Calculated properties

Task: estimate the PBEsol result for ε1-Cu3Ge in Pmmn.
Answer: magnetic moment per atom 0.00 μB/atom

Q: What does r2SCAN give for Zr4C3Cl2 in P-3m1, trigonal?
A: The density ρ is 5.32 g/cm^3, the energy above the convex hull of competing phases is -2 meV per atom, the E_coh per atom is 6.77 eV/atom and the DOS at the Fermi level is 0.16 per eV per atom.

Q: What does PBEsol give for W2ScC3 in P6_3/mmc, hexagonal?
A: The G is 169 GPa and the Young's modulus E is 430 GPa.

Q: What does AMSET without the carriers' screening of phonons (r²SCAN's bands fitted to HSE06's, with spin-orbit coupling) give for Sc3Cu3Sb4 in I-43d (temperature: 300, bands: hse06, carriers: holes, doping: 19)?
A: The hole mobility at 300 K (AMSET) is 118 cm²/(V s), the AMSET hole mobility along the second-best axis at 300 K is 118 cm²/(V s), the Fröhlich scattering fraction for holes in the impurity-free crystal at 300 K is 89 %, the intrinsic hole–polar-phonon scattering rate at 300 K is 17.2 per ps, the hole drift mobility μ computed using AMSET at a carrier density of 10¹⁹ cm⁻³ and 300 K is 98 cm²/(V s) and the AMSET electrical conductivity at 300 K for a hole concentration of 10¹⁹ cm⁻³ is 157 S/cm.

Task: estimate the r²SCAN, from the optical spectrum result for InHgAu in R-3m, rhombohedral.
Answer: Drude plasma frequency 7.38 eV

Q: What does r²SCAN, with independent particles give for Ir3ScB in Pm-3m, cubic?
A: The film extinction coefficient at 365 nm is 2.97 and the film refractive index at 365 nm is 3.62.

Task: estimate the r2SCAN result for Cu7S3Cl4 in I-4m2, tetragonal.
Answer: reflectance difference between polarizations at 555 nm 10 points

Q: What does r2SCAN give for Fe6SiB2 in Immm, orthorhombic?
A: The density ρ is 7.11 g/cm^3, the energy above the convex hull of competing phases is 73 meV per atom, the E_coh per atom is 5.19 eV/atom and the DOS at the Fermi level is 0.62 per eV per atom.

Task: estimate the r²SCAN+U result for V2Ti2TlKO10 in Pna2_1, orthorhombic (temperature: 300).
Answer: Γ_4ph/Γ_total of heat-carrying phonons at 300 K (r2SCAN+U, BTE) 14.0 % and phonon mean free path at 50% cumulative lattice thermal conductivity at 300 K (BTE, r2SCAN+U) 1.1 nm

Q: What does r²SCAN+U give for MnCuO3 in P-1, triclinic?
A: The volume per atom is 9.7 Å³/atom.

Q: What does HSE06 give for (NO)(SO2)(BF4) in P-1?
A: The calculated direct gap Eg^dir is 3.18 eV.

Task: estimate the r2SCAN result for IrCo3Ge3Sb6Te3(10-11) surface in R-3, rhombohedral (spin-paired calculation).
Answer: ionization potential (IP) 4.70 eV